Relaxed structures from a DFT study of Na on Cd's site at the Cd core of the 30° Shockley partial in CdTe (F-43m)

They can include metastable forms and reference structures, such as a clean host or a free molecule. Learned potentials proposed many of the starting structures, and made any amorphous part.

The defect in the dipole's cell (Cd287NaTe288, charge -1), relaxed in r2SCAN:
576
Lattice="24.8616 -22.7179 1.0841 23.4425 22.7179 -1.3517 0 0 18.5481" pbc="T T T"
Cd 33.17 11.87 -0.668
Te 30.512 10.882 -0.553
Cd 17.095 11.757 -0.553
Te 17.124 14.621 -0.551
Te 19.81 7.063 -0.49
Te 27.884 7.083 -0.456
Cd 30.539 8.057 -0.53
Te 22.478 10.846 -0.489
Cd 25.153 11.801 -0.49
Te 25.174 14.639 -0.464
Cd 19.815 15.556 -0.473
Cd 27.852 15.611 -0.506
Cd 27.953 4.251 -0.36
Cd 22.485 8 -0.449
Te 19.879 18.407 -0.391
Te 27.897 18.441 -0.421
Cd 22.576 19.375 -0.372
Te 30.875 -0.515 -0.131
Cd 17.447 0.373 -0.054
Cd 25.517 0.461 -0.137
Cd 33.483 0.512 -0.132
Te 20.355 -4.252 0.127
Cd 31.096 -3.36 0.108
Cd 23.016 -3.317 0.061
Te 36.619 -4.213 0.203
Te 17.766 -8.035 0.343
Cd 36.594 -7.102 0.323
Cd 15.043 -3.244 0.342
Cd 12.419 -7.075 0.612
Cd 39.326 -3.385 0.607
Te 9.738 -8.036 0.73
Te 12.397 -4.281 0.687
Cd 7.139 -3.288 0.847
Te 39.591 -0.505 0.909
Te 47.585 -0.5 0.854
Cd 44.943 0.477 0.917
Te 7.238 -0.459 0.963
Cd 4.602 0.487 1.083
Te 4.88 3.313 1.318
Cd 7.598 4.25 1.336
Cd 39.956 4.382 1.324
Te 7.664 7.099 1.438
Te 39.933 7.181 1.406
Cd 37.231 0.759 1.567
Te 13.119 3.176 1.621
Te 37.253 3.513 1.637
Cd 10.376 7.974 1.552
Cd 34.536 8.13 1.625
Te 34.522 10.938 1.639
Cd 13.082 11.784 1.638
Te 15.763 7.034 1.737
Cd 15.776 4.166 1.786
Te 31.898 7.112 1.784
Cd 18.438 7.976 1.823
Te 18.447 10.835 1.775
Te 26.502 10.863 1.828
Cd 21.126 11.776 1.828
Cd 29.171 11.832 1.772
Te 21.155 14.625 1.846
Te 29.182 14.66 1.805
Te 21.262 3.308 1.934
Cd 31.933 4.292 1.867
Te 23.857 7.078 1.875
Cd 26.525 8.028 1.86
Cd 23.839 15.582 1.858
Te 23.895 18.422 1.94
Cd 26.582 19.401 1.906
Cd 13.599 0.306 1.993
Te 29.309 3.289 1.965
Cd 23.928 4.237 1.968
Te 26.873 -0.497 2.191
Te 34.869 -0.505 2.199
Cd 21.504 0.479 2.169
Cd 29.519 0.46 2.173
Te 18.871 -0.486 2.258
Cd 24.407 -18.432 2.445
Te 24.379 -4.257 2.382
Te 32.492 -4.272 2.443
Cd 27.049 -3.337 2.378
Te 21.717 -19.416 2.515
Te 24.474 -15.601 2.534
Cd 27.17 -14.658 2.503
Te 27.184 -11.82 2.498
Cd 29.868 -10.896 2.541
Te 21.783 -8.027 2.543
Te 29.846 -8.041 2.501
Cd 24.462 -7.098 2.497
Cd 35.178 -3.378 2.485
Cd 19.008 -3.313 2.453
Cd 19.186 -14.612 2.627
Te 35.268 -11.874 2.613
Cd 21.834 -10.858 2.585
Cd 32.531 -7.141 2.553
Te 16.367 -4.284 2.624
Te 19.146 -11.796 2.664
Te 37.948 -8.056 2.655
Cd 16.424 -7.094 2.67
Cd 13.762 -10.85 2.838
Cd 40.642 -7.159 2.849
Te 13.753 -8.041 2.911
Te 40.698 -4.29 2.922
Cd 43.413 -3.367 3.013
Cd 11.125 -3.279 3.034
Cd 8.414 -7.079 3.058
Te 8.441 -4.262 3.148
Te 43.591 -0.519 3.223
Cd 40.983 0.518 3.234
Te 11.189 -0.476 3.329
Cd 8.579 0.534 3.264
Te 3.265 -0.478 3.398
Cd 0.618 0.483 3.45
Te 41.187 3.319 3.625
Te 8.947 3.341 3.667
Cd 38.589 8.118 3.737
Cd 11.715 4.176 3.867
Te 11.701 7.043 3.899
Te 35.899 7.212 3.933
Cd 35.853 4.418 3.967
Te 14.412 10.827 3.976
Cd 33.178 11.873 3.969
Te 17.211 3.279 4.148
Cd 14.394 7.95 4.051
Cd 30.542 8.061 4.105
Te 22.48 10.85 4.15
Te 30.518 10.886 4.084
Cd 17.091 11.763 4.089
Cd 25.155 11.803 4.149
Te 17.124 14.626 4.087
Cd 27.853 15.613 4.131
Te 33.284 3.317 4.193
Cd 19.877 4.222 4.246
Te 19.815 7.071 4.154
Te 27.887 7.088 4.179
Cd 22.491 8.005 4.191
Te 25.174 14.641 4.173
Cd 19.816 15.557 4.166
Te 19.879 18.408 4.247
Te 27.898 18.444 4.213
Te 25.304 3.301 4.297
Cd 27.955 4.256 4.275
Cd 22.576 19.373 4.267
Te 14.906 -0.506 4.501
Te 22.868 -0.462 4.496
Te 30.875 -0.513 4.507
Cd 25.523 0.469 4.497
Cd 33.483 0.511 4.507
Cd 17.527 0.468 4.583
Cd 28.417 -18.467 4.725
Te 28.418 -4.273 4.707
Cd 31.092 -3.358 4.748
Cd 23.015 -3.292 4.684
Te 25.71 -19.408 4.756
Cd 20.435 -18.423 4.844
Te 28.508 -15.637 4.795
Cd 31.192 -14.675 4.843
Te 31.256 -11.826 4.837
Cd 25.872 -10.896 4.842
Te 25.797 -8.04 4.814
Cd 28.473 -7.128 4.825
Te 20.367 -4.262 4.766
Te 36.621 -4.213 4.838
Te 20.479 -15.6 4.936
Cd 23.17 -14.628 4.871
Te 23.16 -11.8 4.896
Cd 33.94 -10.923 4.931
Te 33.919 -8.049 4.878
Cd 20.445 -7.092 4.876
Cd 15.032 -3.285 4.947
Cd 17.78 -10.856 4.977
Te 17.77 -8.04 4.98
Cd 36.595 -7.102 4.958
Te 15.1 -11.791 5.144
Cd 12.425 -7.087 5.249
Cd 39.328 -3.388 5.242
Te 12.397 -4.282 5.347
Te 9.74 -8.032 5.369
Cd 7.14 -3.288 5.477
Te 39.589 -0.509 5.542
Te 47.583 -0.504 5.494
Te 7.25 -0.457 5.588
Cd 44.94 0.471 5.553
Cd 4.612 0.5 5.724
Cd 12.496 0.301 5.83
Te 4.881 3.326 5.967
Cd 7.604 4.254 5.996
Cd 39.953 4.379 5.959
Te 39.923 7.177 6.041
Te 7.654 7.105 6.091
Cd 37.232 0.759 6.202
Te 13.033 3.167 6.186
Cd 10.372 7.959 6.237
Te 37.25 3.513 6.271
Cd 34.538 8.133 6.262
Te 34.529 10.941 6.278
Cd 13.064 11.788 6.281
Cd 15.742 4.071 6.443
Te 15.738 6.97 6.376
Te 31.9 7.118 6.421
Te 18.436 10.813 6.411
Cd 29.173 11.83 6.408
Te 29.179 14.657 6.442
Cd 31.936 4.297 6.504
Te 23.862 7.08 6.512
Cd 18.405 7.948 6.461
Cd 26.529 8.029 6.497
Te 26.504 10.864 6.465
Cd 21.115 11.764 6.466
Te 21.152 14.616 6.483
Cd 23.835 15.576 6.496
Cd 26.584 19.397 6.543
Te 21.272 3.304 6.579
Te 29.311 3.297 6.602
Cd 23.935 4.24 6.608
Te 23.896 18.417 6.578
Te 26.875 -0.482 6.827
Te 34.871 -0.504 6.836
Cd 21.519 0.472 6.811
Cd 29.521 0.47 6.81
Te 18.885 -0.483 6.891
Te 24.371 -4.21 7.005
Cd 27.051 -3.323 7.017
Te 21.716 -19.425 7.15
Cd 24.403 -18.424 7.08
Cd 27.184 -14.641 7.101
Te 27.233 -11.85 7.079
Cd 29.861 -10.914 7.136
Te 29.849 -8.045 7.142
Cd 24.468 -7.046 7.143
Te 32.499 -4.268 7.076
Cd 35.183 -3.378 7.121
Cd 19.002 -3.314 7.075
Te 24.48 -15.602 7.177
Cd 21.797 -10.877 7.234
Te 21.796 -8.034 7.179
Cd 32.522 -7.139 7.183
Cd 19.177 -14.612 7.265
Te 35.254 -11.882 7.274
Te 19.103 -11.801 7.284
Te 37.945 -8.054 7.293
Cd 16.433 -7.085 7.303
Te 16.362 -4.278 7.258
Cd 13.77 -10.847 7.482
Cd 40.639 -7.157 7.487
Te 13.761 -8.038 7.551
Te 40.697 -4.289 7.561
Cd 8.41 -7.08 7.698
Cd 43.412 -3.366 7.651
Cd 11.087 -3.221 7.664
Te 8.427 -4.266 7.785
Te 43.59 -0.519 7.862
Cd 8.645 0.43 7.903
Cd 40.975 0.503 7.871
Te 3.267 -0.482 8.028
Cd 0.622 0.487 8.084
Te 11.233 -0.49 8.156
Te 8.928 3.281 8.312
Te 41.168 3.302 8.263
Cd 38.593 8.123 8.375
Cd 11.699 4.035 8.524
Te 11.707 6.95 8.549
Cd 35.861 4.424 8.605
Te 35.903 7.217 8.572
Te 14.406 10.815 8.606
Cd 33.179 11.87 8.606
Cd 14.374 7.938 8.672
Cd 30.543 8.06 8.744
Te 30.518 10.885 8.722
Cd 17.086 11.756 8.721
Te 17.122 14.62 8.723
Te 17.199 3.227 8.791
Te 33.29 3.329 8.83
Te 19.811 7.059 8.784
Te 27.887 7.088 8.818
Cd 22.486 7.999 8.824
Te 22.478 10.845 8.785
Cd 25.154 11.8 8.785
Te 25.173 14.639 8.81
Cd 19.813 15.554 8.801
Cd 27.852 15.611 8.767
Te 25.305 3.301 8.938
Cd 19.849 4.206 8.873
Cd 27.956 4.256 8.914
Te 19.878 18.406 8.883
Te 27.897 18.442 8.853
Cd 22.575 19.373 8.901
Te 14.865 -0.558 8.962
Te 22.867 -0.47 9.146
Te 30.887 -0.491 9.143
Cd 25.519 0.468 9.137
Cd 33.495 0.525 9.143
Cd 17.45 0.369 9.219
Te 28.446 -4.226 9.34
Cd 23.02 -3.307 9.337
Te 25.71 -19.405 9.39
Cd 28.408 -18.428 9.367
Te 25.805 -7.919 9.435
Cd 28.46 -7.079 9.443
Te 20.363 -4.258 9.401
Cd 31.118 -3.332 9.383
Cd 20.415 -18.459 9.478
Te 28.473 -15.597 9.453
Cd 31.159 -14.653 9.481
Cd 23.111 -14.642 9.491
Te 23.034 -11.86 9.531
Te 31.206 -11.805 9.496
Na 25.817 -10.873 9.479
Te 33.913 -8.041 9.513
Cd 20.456 -7.092 9.502
Te 36.62 -4.213 9.478
Te 20.439 -15.645 9.571
Cd 17.803 -10.856 9.627
Cd 33.893 -10.912 9.571
Te 17.777 -8.038 9.617
Cd 36.591 -7.103 9.597
Cd 15.051 -3.249 9.616
Te 15.114 -11.786 9.788
Cd 12.424 -7.078 9.886
Cd 39.326 -3.39 9.883
Te 9.742 -8.036 10.004
Te 12.403 -4.283 9.96
Cd 7.138 -3.284 10.121
Te 47.586 -0.503 10.128
Te 7.233 -0.454 10.236
Te 39.59 -0.512 10.188
Cd 44.942 0.47 10.193
Cd 4.599 0.5 10.358
Te 4.871 3.326 10.598
Cd 7.589 4.26 10.611
Cd 39.951 4.378 10.598
Te 7.649 7.11 10.711
Te 39.922 7.176 10.683
Cd 37.233 0.757 10.843
Cd 10.363 7.978 10.827
Te 13.118 3.176 10.89
Te 37.249 3.511 10.912
Cd 34.539 8.132 10.901
Te 34.529 10.94 10.916
Cd 13.068 11.782 10.913
Te 15.761 7.034 11.008
Te 18.444 10.834 11.046
Cd 29.173 11.832 11.045
Cd 15.775 4.165 11.058
Cd 31.936 4.297 11.143
Te 23.858 7.08 11.149
Te 31.9 7.117 11.06
Cd 18.437 7.974 11.094
Cd 26.526 8.028 11.135
Te 26.504 10.864 11.102
Cd 21.124 11.775 11.101
Te 21.154 14.624 11.12
Te 29.183 14.66 11.078
Cd 23.838 15.581 11.132
Te 21.263 3.306 11.211
Te 29.311 3.297 11.241
Cd 23.929 4.239 11.243
Te 23.894 18.421 11.215
Cd 26.581 19.401 11.178
Cd 13.597 0.305 11.26
Cd 21.507 0.476 11.449
Cd 29.521 0.469 11.447
Te 18.874 -0.489 11.532
Te 26.876 -0.483 11.466
Te 34.871 -0.504 11.474
Cd 27.046 -3.327 11.643
Cd 24.405 -18.426 11.715
Cd 24.469 -7.057 11.732
Te 32.499 -4.27 11.716
Te 24.369 -4.215 11.677
Cd 19.017 -3.316 11.723
Te 21.718 -19.425 11.788
Te 24.481 -15.604 11.791
Cd 27.186 -14.642 11.812
Cd 21.784 -10.878 11.825
Te 21.795 -8.035 11.821
Te 29.85 -8.048 11.757
Cd 32.522 -7.142 11.823
Cd 35.183 -3.378 11.761
Cd 19.174 -14.614 11.893
Te 27.233 -11.851 11.878
Te 35.251 -11.869 11.893
Cd 29.862 -10.917 11.85
Te 37.946 -8.057 11.929
Cd 16.433 -7.101 11.941
Te 16.375 -4.29 11.899
Te 19.098 -11.803 11.961
Cd 13.771 -10.851 12.119
Cd 40.64 -7.161 12.124
Te 13.759 -8.042 12.186
Te 40.698 -4.292 12.199
Cd 8.415 -7.08 12.33
Cd 43.412 -3.368 12.288
Cd 11.127 -3.281 12.305
Te 8.442 -4.263 12.419
Te 43.591 -0.52 12.501
Cd 8.58 0.534 12.535
Cd 40.983 0.517 12.509
Te 11.189 -0.477 12.6
Te 3.264 -0.479 12.67
Cd 0.616 0.482 12.724
Te 8.948 3.342 12.935
Te 41.187 3.318 12.899
Cd 38.589 8.118 13.014
Cd 11.716 4.175 13.138
Cd 35.854 4.417 13.244
Te 11.701 7.043 13.168
Te 35.9 7.211 13.211
Te 14.412 10.827 13.247
Cd 33.179 11.872 13.244
Cd 14.395 7.95 13.322
Te 17.211 3.279 13.42
Te 19.815 7.071 13.426
Cd 30.542 8.061 13.381
Te 22.48 10.85 13.422
Te 30.518 10.886 13.359
Cd 17.091 11.762 13.361
Cd 25.155 11.803 13.421
Te 17.124 14.625 13.362
Te 25.174 14.641 13.447
Cd 19.816 15.556 13.44
Cd 27.853 15.612 13.403
Te 33.284 3.317 13.469
Cd 19.876 4.223 13.519
Te 27.887 7.088 13.455
Cd 22.491 8.005 13.464
Te 19.879 18.407 13.522
Te 27.898 18.443 13.486
Cd 22.575 19.374 13.541
Te 25.303 3.301 13.574
Cd 27.955 4.256 13.551
Te 14.905 -0.507 13.77
Te 22.867 -0.46 13.785
Te 30.874 -0.513 13.78
Cd 25.521 0.469 13.772
Cd 33.482 0.511 13.78
Cd 17.526 0.467 13.853
Te 25.71 -19.409 14.028
Cd 28.418 -18.47 14.019
Te 20.366 -4.26 14.048
Te 28.418 -4.274 13.973
Cd 31.091 -3.36 14.014
Cd 23.014 -3.29 13.987
Cd 20.434 -18.424 14.11
Te 28.508 -15.64 14.114
Cd 31.191 -14.677 14.128
Cd 23.168 -14.63 14.106
Te 23.156 -11.802 14.149
Cd 25.869 -10.9 14.115
Te 25.796 -8.043 14.069
Cd 20.446 -7.091 14.127
Cd 28.473 -7.131 14.061
Te 36.622 -4.213 14.116
Te 20.478 -15.601 14.202
Te 31.254 -11.827 14.159
Cd 33.939 -10.925 14.226
Te 33.919 -8.051 14.15
Cd 36.595 -7.102 14.232
Cd 15.032 -3.286 14.214
Cd 17.78 -10.856 14.284
Te 17.772 -8.039 14.262
Te 15.101 -11.791 14.435
Cd 12.425 -7.088 14.52
Cd 39.329 -3.385 14.518
Te 9.74 -8.033 14.642
Te 12.398 -4.284 14.618
Cd 7.142 -3.292 14.748
Te 39.592 -0.506 14.821
Te 47.582 -0.502 14.769
Cd 44.94 0.476 14.828
Te 7.253 -0.461 14.859
Cd 4.614 0.486 14.998
Cd 12.497 0.298 15.1
Te 4.892 3.311 15.248
Cd 39.957 4.381 15.233
Cd 7.614 4.243 15.272
Te 39.933 7.181 15.318
Te 7.669 7.094 15.365
Cd 37.231 0.758 15.478
Te 13.035 3.165 15.456
Te 37.253 3.513 15.548
Cd 10.385 7.953 15.513
Cd 34.537 8.13 15.539
Te 15.74 6.969 15.647
Te 34.524 10.939 15.556
Cd 13.077 11.788 15.557
Cd 15.743 4.07 15.714
Te 31.898 7.113 15.697
Cd 18.406 7.949 15.734
Te 18.438 10.814 15.682
Te 26.502 10.863 15.739
Cd 21.116 11.764 15.739
Cd 29.17 11.83 15.681
Te 29.178 14.657 15.715
Cd 31.932 4.292 15.779
Te 23.861 7.08 15.787
Cd 26.528 8.028 15.772
Te 21.152 14.616 15.757
Cd 23.835 15.576 15.769
Cd 26.584 19.393 15.817
Te 21.269 3.309 15.855
Te 29.308 3.289 15.877
Cd 23.934 4.24 15.883
Te 23.895 18.417 15.852
Te 26.871 -0.496 16.102
Te 34.869 -0.506 16.11
Cd 21.514 0.479 16.091
Cd 29.517 0.46 16.084
Te 18.881 -0.479 16.167
Cd 24.404 -18.432 16.35
Te 24.379 -4.256 16.299
Te 32.492 -4.272 16.349
Cd 18.993 -3.309 16.347
Cd 27.05 -3.337 16.282
Te 21.714 -19.417 16.423
Te 24.472 -15.601 16.432
Cd 27.167 -14.658 16.409
Cd 29.865 -10.895 16.447
Te 29.846 -8.041 16.399
Cd 24.461 -7.099 16.381
Cd 35.179 -3.38 16.396
Cd 19.186 -14.613 16.529
Te 27.182 -11.82 16.459
Cd 21.833 -10.858 16.469
Te 21.783 -8.027 16.457
Cd 32.53 -7.14 16.453
Te 16.355 -4.273 16.533
Te 35.268 -11.888 16.554
Te 19.146 -11.797 16.58
Te 37.947 -8.053 16.568
Cd 16.425 -7.079 16.574
Cd 13.764 -10.846 16.764
Te 13.757 -8.038 16.826
Cd 40.641 -7.157 16.762
Te 40.698 -4.288 16.836
Cd 43.412 -3.364 16.925
Cd 11.086 -3.223 16.934
Cd 8.409 -7.082 16.97
Te 8.426 -4.268 17.058
Te 43.591 -0.516 17.137
Cd 40.981 0.518 17.146
Cd 8.646 0.422 17.175
Te 3.265 -0.486 17.303
Te 11.235 -0.493 17.427
Cd 0.622 0.486 17.358
Te 41.186 3.32 17.537
Te 8.937 3.272 17.586
Cd 38.596 8.122 17.649
Cd 11.706 4.028 17.798
Te 11.718 6.943 17.824
Te 35.905 7.214 17.846
Cd 35.856 4.419 17.879
Cd 14.383 7.937 17.946
Te 14.417 10.814 17.88
Te 17.197 3.23 18.065
Te 33.287 3.318 18.105
Cd 19.846 4.211 18.148
Te 14.861 -0.553 18.238
Te 25.303 3.293 18.212
Te 22.866 -0.481 18.419
Cd 28.414 -18.448 18.64
Te 28.421 -4.272 18.615
Te 25.711 -19.402 18.664
Te 28.492 -15.609 18.726
Te 25.802 -8.03 18.716
Cd 28.485 -7.124 18.718
Cd 20.435 -18.427 18.752
Te 20.477 -15.603 18.844
Cd 31.186 -14.672 18.755
Cd 23.167 -14.642 18.763
Te 23.148 -11.811 18.797
Te 31.222 -11.819 18.771
Cd 25.831 -10.871 18.753
Cd 33.912 -10.91 18.846
Te 33.912 -8.041 18.787
Cd 20.435 -7.08 18.776
Cd 17.808 -10.852 18.903
Te 15.122 -11.786 19.063
